Crystal; Symmetry; Case; Theory; Result
HfSeTe; P-6m2; at the lattice parameters of MoSeTe; PBE+D3(BJ); density of states within about 0.2 eV of the Fermi level 0.693 states/eV per atom
Bi3Sb2Te5; R-3m; -1% uniaxial strain along [0001]; DFT (PBEsol); "density of states within about 0.2 eV of the Fermi level 0.552 states/eV per atom; energy relative to the unstrained cell 0.202 meV/atom; uniaxial stress, positive in tension -0.275 GPa"